Calculated properties

According to GGA-PBE, Ga7P4Sb3 (R3) has an energy of formation of -0.27 eV per atom.
According to SevenNet-0 (machine-learned potential), NiNb2S5 (Cmcm) (remark: doubtful: it includes the strain energy of another functional's geometry) has an energy of formation of -0.85 eV per atom.
According to PET-OMat-S (machine-learned potential), CaMgCuS3 (P-62m) has an energy of formation of -1.04 eV per atom.
According to PET-OMat-S (machine-learned potential), Y2Hf2ZrTi3 (Fmm2) has an energy of formation of 0.16 eV per atom.
According to MACE-MPA-0 (machine-learned potential), Co2CuAg (P-6m2) has an energy of formation of 0.35 eV per atom.
According to r2SCAN+D3(BJ), Bi2Sb2Se3TeS2 (Pm) (remark: doubtful: it includes the strain energy of another functional's geometry) has an energy of formation of -0.33 eV per atom.
At the PBE+D3(BJ) level, a sheet of WSSe (P-3m1) (layer count 1) shows an energy of formation of -0.64 eV per atom.
At the r²SCAN level, Ga2AlN2As (P3m1) (remark: doubtful: it includes the strain energy of another functional's geometry) shows an energy of formation of -0.48 eV per atom.
According to GGA-PBE, W3Mo2Ge4Si6 (I4mm) has an energy of formation of -0.22 eV per atom.
At the SevenNet-0 (machine-learned potential) level, CsKAgGaF6 (F-43m) shows an energy of formation of -2.42 eV per atom.
According to GGA-PBEsol, In5Al3As2Sb6 (Pm) has an energy of formation of -0.11 eV per atom.
At the PET-OMAD-S (machine-learned potential) level, RbMo3Te3 (P6_3/m) shows an energy of formation of -0.46 eV per atom.
At the GGA-PBEsol level, In6AsSb5 (P3m1) shows an energy of formation of -0.08 eV per atom.
According to r²SCAN, tetragonal thallium monosulfide (I4/mcm) has an energy of formation of -0.34 eV per atom. Experimentally, it has a formation enthalpy of -52.72 kJ/mol (298 K).
According to SevenNet-l3i5+D3(BJ) (machine-learned potential), a sheet of WMoSe3Te (C2/m) (layer count 1) has an energy of formation of -0.40 eV per atom.
At the PBE+D3(BJ) level, HfVS4 (C2/m) shows an energy of formation of -1.26 eV per atom.
At the r²SCAN level, t-zirconium(IV) oxide (remark: doubtful: it includes the strain energy of another functional's geometry) shows an energy of formation of -3.77 eV per atom. In the lab, ZrO2 (baddeleyite, P21/c) shows a formation enthalpy of -258.2 kcal/mol.
According to MACE-MPA-0 (machine-learned potential), GeSiS2O2 (C2) has an energy of formation of -1.35 eV per atom.
According to GGA-PBEsol, Pb2SnSe3 (P-3m1) has an energy of formation of -0.51 eV per atom.
According to LDA, InGaSTe (Pmn21) has an energy of formation of -0.43 eV per atom.
At the LDA level, zinc germanium dinitride (ZnGeN2) (R3m) (remark: doubtful: it includes the strain energy of another functional's geometry) shows an energy of formation of -0.36 eV per atom.
According to PET-OMat-S (machine-learned potential), a sheet of TiCrCl6 has an energy of formation of -1.57 eV per atom.
At the revTPSS level, PbSnCl4 (Pmn2_1) (remark: doubtful: it includes the strain energy of another functional's geometry) shows an energy of formation of -1.11 eV per atom.
At the GGA-PBE level, Ba2HfO4 (I4/mmm) shows an energy of formation of -3.12 eV per atom.
At the GGA-PBEsol level, Ta9FeCoS6 (P-6) (remark: doubtful: it includes the strain energy of another functional's geometry) shows an energy of formation of -0.81 eV per atom.
According to LDA, GeSn3O8 (Pmmm) has an energy of formation of -1.85 eV per atom.
At the PBE+D3 level, GaAlO3 (Cm) (remark: doubtful: it includes the strain energy of another functional's geometry) shows an energy of formation of -2.49 eV per atom.
At the PBE+D3(BJ) level, Ba4H3FCl4 (I-42m) (remark: doubtful: it includes the strain energy of another functional's geometry) shows an energy of formation of -2.12 eV per atom.
According to revPBE, Ag3W (Fm-3m) has an energy of formation of 0.87 eV per atom.
According to GGA-PBEsol, MgCdZn2O4 (Pm) has an energy of formation of -1.63 eV per atom.
At the rev-vdW-DF2 level, SnGeBi2Sb2Te8 (C2/m) shows an energy of formation of -0.18 eV per atom.
According to PET-OMat-S (machine-learned potential), TiMo4 (I4/m) has an energy of formation of -0.12 eV per atom.